Simulation summary

formula, symmetry, system, theory, remark, result
platinum at the Σ5 (310)[001] symmetric tilt grain boundary in fcc rhodium, -, A = 0.91 nm² per solute, PBEsol, only its sign in r2SCAN was checked against measurements, Rice-Wang change in the work of separation per solute atom (negative if embrittling) (solute at its most stable site on either fracture surface) -0.17 eV
Co(0001) (clean surface), -, "N atom (bonded to N, and to Co of the surface) of intact adsorbed N2, at a coverage of 1.19/nm²", PBEsol ΔSCF on r²SCAN+rVV10 geometries, not checked against measurements, "core-level N 1s binding-energy shift (relative to N bonded to N in gaseous N2, after adding the adsorbate-free surface's work function) -4.54 eV"
SnS-type Janus monolayer PbGeTe₂ having Ge–Te atoms on the top face and Pb–Te atoms on the bottom face, -, "polar displacement along the zigzag axis, polar-form lattice", r²SCAN+rVV10, not checked against measurements, energy relative to the polar form 92.74 meV per 4-atom cell
layered hexagonal (held flat) AlN with Zn on 16.7% of the cation sites and Ti on 16.7% of the cation sites, -, "clamped to the wurtzite phase's (0001) plane at -1% biaxial strain, one quasi-random Al32Zn8Ti8N48 cell", HSE06 on r²SCAN+rVV10 geometries, not checked against measurements, energy relative to the wurtzite film 403.3 meV per formula unit
monoclinic ZrO₂, P2₁/c, "nearest-neighbor N_O–Si_Zr pair, charge +2, spin 1/2, on the O site with 3 Zr at a mean 2.09 Å, about C1 symmetry, nucleus: O with 1 N at 1.36 Å and 2 Zr at 2.08 to 2.20 Å, 1.36 Å from the atom with the most spin", PBEsol on HSE06 geometries, -, isotropic ¹⁷O hyperfine coupling a -7.51 MHz; axial ¹⁷O hyperfine coupling b (A∥ = a + 2b) -32.0 MHz; quadrupole coupling eQVzz/h of ¹⁷O -9.89 MHz; net spin on the atom (in its Voronoi cell) 0.191 electrons
SiH₄ adsorbed on a silicon-terminated TaSi₂(10-12) slab precovered with 6.5 iodine atoms per nm², -, supercell area of 1.53 nm², optB88-vdW//rev-vdW-DF2, the same calculation in rev-vdW-DF2 missed its lab check on clean surfaces; the surface itself rearranges; an adsorbed state may be short-lived; the search may have missed a lower arrangement of the layer, adsorption energy (negative if bound) -0.23 eV
subsurface interstitial C under the Ni-terminated δ-Ni2Si(100) surface, -, "axes b < a < c, 1.9 C atoms/nm², most stable site 2.15 to 4.3 Å deep", RPBE on rescaled rev-vdW-DF2 geometries, the same calculation in rev-vdW-DF2 missed its lab check on pure metals; the clean slab may be magnetic, "absorption energy (C taken from gaseous CH4 minus 2 H2, negative if exothermic) 4.07 eV"
TaN, P-6m2, "cleavage through a sheet of C on N sites in the (10-10) plane, WC-type structure, 2.95 C per nm² or 1 per 4 primitive cells of the plane, neutral cell, cut between atomic planes 1.70 Å apart, with N outermost on one side and Ta on the other", PBEsol on rescaled r²SCAN geometries, "not checked against measurements; may be of another magnetic state; the clean faces are a reconstruction, which may need heat to form", "change in the relaxed work of separation per C atom (its segregation energy from the crystal to the new surface, negative if it embrittles) 0.32 eV; relative change in the relaxed work of separation (from the pure crystal's) 3.6 %; relaxed work of separation (both faces together) 4.35 J/m²"
alpha-cristobalite SiO₂ (101) surface carrying 4.9 × 10¹⁴ single silanols/cm², -, "loss peak (mostly the O-H stretch of hydrogen-bonded OH bonded to Si; the higher in wavenumber of 2 such) in the infrared difference spectrum (after less before, reacting groups only, field normal to the surface, 20 cm-1 line width) of the step Zr-O-H* + HfCl4 → Zr-O-HfCl3* + HCl (earlier: ZrCl4 binds at O-H and loses Cl as HCl, then H2O replaces the grafted group's Cl with OH, releasing HCl (three times)), 1.6 nm² surface cell", r²SCAN+rVV10, such values missed their lab check in r2SCAN+rVV10; the product may have lower forms, harmonic wavenumber 3370 cm-1
clean GaAs(110) surface with an adsorbed Mn_5 cluster, -, before reaction with the surface, r²SCAN+rVV10, "this method missed its lab check; a larger cell may hold a lower, longer shape; the flat form isn't level", energy of the heaped or upright form less the flat-lying form 0.71 eV
atomic Cl adsorbed on Ni/Si-terminated NiSi(111) precovered with 0.6 iPr-dad per nm², -, "1.54 nm² cell, iPr-dad: 1,4-diisopropyl-1,4-diazabutadiene", rev-vdW-DF2, this method missed its lab check on clean surfaces; the clean surface's cell may differ in width, change in adsorption energy from the clean surface (positive if weaker) -0.07 eV
amorphous SiO₂ with an orthorhombic Hf₀.₅Zr₀.₅O₂(100) overlayer, -, Hf atom (bonded to 5 O at 1.97 to 2.24 Å and 1 N at 2.16 Å; bonded to the added N; 1.5 Å into the orthorhombic Hf0.5Zr0.5O2 from the interface) at an O vacancy with added N (charge +3; spin moment 2 μB; 0.1 Å into the orthorhombic Hf0.5Zr0.5O2 from the interface) in a stack, r²SCAN ΔSCF on HSE06 geometries, atoms' shifts narrowly missed their lab check; one small model of the interface; the alloy is an ordered stand-in; the mean of any spin-split line; includes a wider rearrangement of the stack; atoms move off their sites; the frozen core made Hf's shifts 21% too large in test molecules, core-level Hf 4f binding-energy shift (relative to the mean line inside the orthorhombic Hf0.5Zr0.5O2 without the defect) 0.64 eV
Se-doped cubic BN (F-43m) with 6.25% of the N sites substituted (5.3×10²¹ cm⁻³), -, "neutral dopants in a periodic supercell, undoped r2SCAN lattice parameters, without SOC", TASK on r²SCAN geometries, the same calculation in HSE06 missed its lab check, optical effective mass (undoped host with as many electrons in rigid bands) 0.456 m_e; unscreened plasma energy (undoped host with as many electrons in rigid bands) 4.01 eV
α-Al₂O₃ with a hydroxylated (0001) facet carrying terminal OH at 5.1 nm⁻² and bridged OH at 5.1 nm⁻², -, "C atom (bonded to H and 2 C; one of 5 alike) of intact adsorbed aniline, at a coverage of 0.73/nm²", r²SCAN ΔSCF on r²SCAN+rVV10 geometries, "at best metastable, as a reacted form is lower; a bond of the surface opens", "core-level C 1s binding energy (from the vacuum level of the adsorbate-free surface, calibrated to one measured line) 291.24 eV"
"fluorinated monoclinic HfO2(001), with 7.6 bridging F per nm²", -, "surface Hf atom (bonded to 4 O and 2 F, and to N of the adsorbate; 0.9 Å below the adsorbate-free surface's top heavy atom; one of 2 alike) beside intact adsorbed HfCp(NMe2)3, coverage 0.95 per nm²", HSE06 ΔSCF on r²SCAN+rVV10 geometries, "its lab check passed, but had no case like this; one of several forms of this termination; the surface is metastable, as it has a lower form; its calibration, in a metal, may not carry over; less sure for a transition metal in a compound", "core-level Hf 4f7/2 binding energy (from the vacuum level of the adsorbate-free surface, calibrated to one measured line) 22.56 eV"
bilayer of boron phosphide on MoSSe (Se-Mo-S from the bottom) in AbA Bc stacking, -, "site order bottom to top, uppercase = anion, coherently strained layers", LDA, not checked against measurements, valence band maximum relative to the vacuum above -5.347 eV; conduction band minimum relative to the vacuum above -4.654 eV
reaction AlCpCl2* → AlCl2* + (Cp)* on Al-terminated Ni2Al3(10-11), -, -, rev-vdW-DF2, this method puts whole depositions too far uphill, reaction energy (each species adsorbed separately) -0.28 eV
single Ti adatom at a type-A step edge (square microfacet) of Ag(111), -, -, r²SCAN+rVV10, "this method missed its lab check on metal adatoms; the adatom is metastable, as it's lower once it enters or rearranges the surface", "adsorption energy at the step's foot, from the free atom (negative if bound) -3.341 eV"
diamond cubic Si, Fd-3m, "nearest-neighbor Au_Si–Mnᵢ pair, charge -1, spin 5/2, about C3v symmetry, nucleus: Si with 3 Si at 2.32 Å and 1 Au at 2.33 Å, 4.84 Å from the atom with the most spin", DD-PBE0 on HSE06 geometries, sensitive to the k-mesh, net spin on the atom (in its Voronoi cell) -0.001 electrons
monolayer ZrS2 on a polar monolayer of α-In2Se3-type Al2Se3, -, "1×1 on 1×1 cells, the polar layer strained to fit, the polar layer's dipole towards ZrS2, which lies on its fourfold side", r²SCAN+rVV10, "not checked against measurements; rough, as the gap is nearly or fully closed", interlayer binding energy 17.15 meV/Å²; interlayer spacing between the facing atomic planes 3.150 Å; electrostatic potential step (vacuum above minus below) 1.359 V; electron transfer from the polar layer to ZrS2 15.45 ×10¹² cm⁻²
polar orthorhombic (Pca21) HfO₂ with Al on 3.12% of the cation sites and P on 3.12% of the cation sites, -, "zero stress, single Hf₃₀AlPO₆₄ SQS, homogeneous polarization switching via the tetragonal phase", HSE06 on r²SCAN+rVV10 geometries, a more distorted form of the stress-free polar phase is lower; the tetragonal structure is distorted, calculated band gap (at the transition state) 5.48 eV
O-vacancy defect near the interface between GeO₂ and Ge(110), -, "0.3 Å into the a-GeO₂ layer from interface 1, bonded to 2 Ge, EF at EV(Ge), reference: O₂ molecules", r2SCAN, one site in one model; the carrier is trapped on other atoms nearby; not checked against measurements, formation energy (charge -1) 4.55 eV
alpha-GaN, -, "nearest-neighbor Si_Ga–Nᵢ pair, charge +1, spin 1/2, about Cs symmetry, nucleus: Ga with 4 N at 1.93 to 1.95 Å, 4.55 Å from the atom with the most spin, mean of 2 alike", PBEsol on HSE06 geometries, -, quadrupole coupling eQVzz/h of ⁶⁹Ga -5.36 MHz; net spin on the atom (in its Voronoi cell) 0.003 electrons
gaseous SnI3, -, name: tin triiodide, G0W0@ωB97X-D3(BJ)//ωB97X-D3(BJ), not checked against measurements, "binding energy of occupied level 7 (counted from the highest, with levels of like energy grouped) 11.6 eV; binding energy of occupied level 8 (counted from the highest, with levels of like energy grouped) 11.9 eV; binding energy of occupied level 9 (counted from the highest, with levels of like energy grouped) 15.2 eV; binding energy of occupied level 10 (counted from the highest, with levels of like energy grouped) 15.7 eV; binding energy of occupied level 11 (counted from the highest, with levels of like energy grouped) 21.1 eV; binding energy of occupied level 12 (counted from the highest, with levels of like energy grouped) 21.8 eV"
a-Ga-Zn-O (cation ratio Ga:Zn = 5:1), -, "16 O atoms (those within 4 Å of the defect) at an O vacancy with one H 2.1 Å away (charge -1; as H on metal; the missing O was bonded to 3 Ga; the metals nearest to the vacant site are Ga at 1.5 Å, Ga at 1.6 Å, Ga at 2.1 Å, Ga at 3.2 Å and Zn at 3.3 Å)", r2SCAN, "not checked against measurements; a learned potential made the glass; metals trap two of the electrons; without the cell's charged background, about 0.2 eV higher per unit of positive charge", mean initial-state O 1s binding-energy shift (relative to the same atoms without the defect) -0.21 eV
amorphous indium gallium zinc oxide with an atomic ratio of In:Ga:Zn = 1:3:2, -, "Ga atom (bonded to 4 O; 2.60 Å from the defect) at interstitial H (charge -1; as H on metal; nearest metals Zn at 1.7 Å, Zn at 1.7 Å, Ga at 2.6 Å, Ga at 3.0 Å and Zn at 3.6 Å)", r2SCAN, "not checked against measurements; a learned potential made the glass; usually not the lowest form at this charge; without the cell's charged background, about 0.2 eV higher per unit of positive charge; with the core hole its sign may differ", initial-state Ga 1s binding-energy shift (relative to its element's mean in the defect-free film) -0.19 eV; initial-state Ga 1s binding-energy shift (relative to the same atom without the defect) -0.13 eV
zincblende InP, F-43m, "nearest-neighbor N_P–Hᵢ pair, q = +1, C3v", HSE06 at r²SCAN's lattice, -, "bond length H-N (at the defect, 64-site cell, one k-point) 1.023 Å"
a free-standing (001) film of 10 cation layers cut from rutile (P42/mnm) TiO2, -, "2×2 cell, with 3 × (O added as a peroxide) on each face per 84 Å² cell", one-shot HSE06 on r²SCAN+rVV10 orbitals and geometries, not checked against measurements; these methods wrongly put other TiO2 phases below rutile, energy relative to the bulk rutile (P42/mnm) phase and free O2 at 0 K 418.7 meV per cation
a-Ta₃N₅, -, "reaction Ta-N + HBr → Ta-Br + H-N of one molecule with one Ta-N bond, one typical site with d(Ta–N) = 2.12 Å, CN(attacked Ta) = 6 N, CN(leaving N) = 4 Ta, ∠Ta–N–Ta = 88°, 99° and 171° to this bond", r²SCAN+rVV10, not checked against measurements; a learned potential made the glass; other bonds change too; the search is unsure in glasses with a metal, energy of the molecule beside the bond before it reacts (relative to the free gas and the empty glass) 3.88 eV
"(111)-oriented CoSi₂ with a bare surface ending in the atomic planes Si, Co, Si", -, "F atom (bonded to Mo; 3.7 Å above the adsorbate-free surface's top heavy atom; one of 2 alike) of intact adsorbed MoF6, at a coverage of 0.91/nm²", r²SCAN+rVV10, "partly dissociated, with a bond stretched by over 18%; at best metastable, as a reacted form is lower", bond length F-Mo 1.85 Å
gamma-InSe, R3m, Cᵢ, r²SCAN+rVV10, -, Bader charge of the C atom (defect charge +1) -1.07 e; Bader charge of the C atom (defect charge -1) -1.18 e
RhAl, Pm-3m, Sn_Al, optB86b-vdW on r²SCAN geometries, not checked against measurements, solution energy (against bulk Sn and bulk Al) 2.29 eV